r²SCAN+SOC run on KCe(CO3)(PO4) (P21) finished: valence-band spin-splitting energy = 0.00 meV, conduction-electron spin splitting = 14 meV, conduction-band spin-splitting constant α = 0.06 eV Å